a-InGaZnO4 model prepared by cooling at 3 K/ps, O atom (neighbours Ga at 1.82 Å (which has 4 O), Zn at 1.92 Å (4 O), In at 2.10 Å (4 O); 2.59 Å from the defect) at an O vacancy holding one H (charge -1; as H on metal; the missing O was bonded to 2 In, 1 Ga and 1 Zn; nearest metals In at 1.3 Å, In at 2.1 Å, Ga at 2.3 Å, Zn at 2.7 Å and Ga at 3.4 Å) / r²SCAN (remark: not checked against measurements; a learned potential made the glass; metals trap two of the electrons, and in HSE06 such forms are almost never as stable as charge +1; without the cell's charged background, about 0.2 eV higher per unit of positive charge; with the core hole its sign may differ) / initial-state O 1s core-level shift (CLS) from the mean O binding energy in the defect-free film -0.30 eV / initial-state O 1s core-level binding energy shift relative to the same atom in the defect-free structure -0.61 eV
zincblende aluminium antimonide, P incorporated on the Al sublattice (PAl), defect conc. 1E20/cm³, charge 0 / PBEsol (partly with r²SCAN force constants) + T-matrix and Boltzmann transport (remark: the same calculation in r2SCAN missed its lab check; from a small supercell, whose images affect the defect strongly) / phonon heat conductivity at a temperature of 200 K 20.0 W/mK / phonon heat conductivity at a temperature of 400 K 12.1 W/mK / phonon heat conductivity at a temperature of 600 K 8.67 W/mK
Si(100)-(2×1), with one I on each dimer atom, etch step (*Si)2(*SiI)SiI + I2(g) → (*Si)(*SiI)SiI2 + *SiI (I2 breaking the Si-Si back bond), 1.18 nm² cell / transition-state theory on HSE06-D3(BJ)//r²SCAN+rVV10 (remark: r2SCAN+rVV10 missed its lab check on barriers; a higher saddle may lie on the way; a lower path may exist; includes the strain of a crowded layer) / log₁₀[r(1 Torr, 25 °C)/s⁻¹] for reaction from the gas phase (r per free site) -34.8 / log₁₀[r(1 Torr, 250 °C)/s⁻¹] for reaction from the gas phase (r per free site) -19.4 / log₁₀[r(1 Torr, 600 °C)/s⁻¹] for reaction from the gas phase (r per free site) -11.0 / log10(k/s⁻¹) for barrier crossing from the adsorbed state at 25 °C -30.5 / log10(k/s⁻¹) for barrier crossing from the adsorbed state at 250 °C -12.4 / log10(k/s⁻¹) for barrier crossing from the adsorbed state at 600 °C -2.8
[Ta(C5H7O2)(OH)4] species in an aqueous medium, octahedral, singlet, ligand bound by 2 carbonyl O; ligand, in any protonation state: acetylacetonate / ωB97M-V/SMD//B3LYP-D4 with no outer waters / lowest Wiberg bond order from Ta to the ligand's carbonyl O 0.42 / highest Wiberg bond order from Ta to the ligand's carbonyl O 0.49 / smallest Ta–O(hydroxide) Wiberg bond index (WBI) 0.84 / Ta–OH Wiberg bond order (highest value) 0.93
Ga5Pd13 in C2/m, r²SCAN geometry, b < c < a setting / r²SCAN+SOC / ⟨v_F⟩ 5.89 ×10⁵ m/s
the gas-phase dissociative ionization e⁻ + Si(OMe)3(OAc) → Si(OMe)2(OAc) + OCH3⁺ (rearranged) + 2 e⁻ / PBE0-D3(BJ)//ωB97X-D3(BJ) (remark: not checked against measurements) / thermochemical threshold E_th(0 K) 12.07 eV
the reaction CHCHCHCHCHCH* + O* → CHCHCHCHCHC* + OH* on Rh(111) / optB88-vdW//rev-vdW-DF2 (remark: the same calculation in rev-vdW-DF2 missed its lab check) / E_TS − E_IS, with the reactants adsorbed separately as the initial state 1.51 eV
polar orthorhombic (Pca21) Hf0.25Zr0.75O2 with Ge on 3.12% of the cation sites, stress-free, one quasi-random Zr24Hf7GeO64 cell / r²SCAN+rVV10 (remark: not checked against measurements) / mean electronic dielectric constant 4.96
gas-phase reaction Ti(NMe2)3(dmp) → Ti(NMe2)3 + dmp, dmp: 3-dimethylaminopropyl / ωB97M(2)//PBE0-D3(BJ) (remark: not checked against measurements) / bond dissociation enthalpy at 298 K 290.3 kJ mol⁻¹
monoclinic hafnium(IV) oxide in P21/c, Cu incorporated on the Hf sublattice (CuHf), +1 charge state, S = 1, near-C1 symmetry / DD-PBE0 on HSE06 geometries (remark: a lower, rearranged state exists; the ground state is unsure) / total spin-up minus spin-down population of the Cu atoms 0.01 electrons / total spin-up minus spin-down population of the Hf atoms -0.05 electrons / total spin-up minus spin-down population of the O atoms 2.04 electrons
GeI4 adsorbed on the α-cristobalite SiO2 (101) surface (4.9 single silanols nm⁻²), molecular adsorption, coverage 0.61 nm⁻² / r²SCAN+rVV10 / O-H(surf)···I hydrogen bond length (shortest, H···I) 2.69 angstrom / maximum change in Ge–I bond length upon adsorption 0.026 angstrom
reaction Ti(CH3)2Cp2* → Ti(cyclo[CCHCHCHCH])(CH3)2(Cp)* + H* on Al-terminated Al3Ti(110) precovered with 2.7 CH3CH(CH2)CH3 per nm², in-plane cell area 1.87 nm² / harmonic transition-state theory on optB88-vdW//rev-vdW-DF2 (remark: the same calculation in rev-vdW-DF2 missed its lab check on clean surfaces' barriers; the program warned about an electronic state; an adsorbed state may be short-lived; it may split as it lands; the barrier may be too high, as the path starts above the reactants' lowest state; may be too fast, as any rise to the separated fragments isn't counted) / log10 of the forward rate constant in s⁻¹ at 200 °C -4.9 / log10 of the forward rate constant in s⁻¹ at 300 °C -1.9 / log10 of the forward rate constant in s⁻¹ at 400 °C 0.2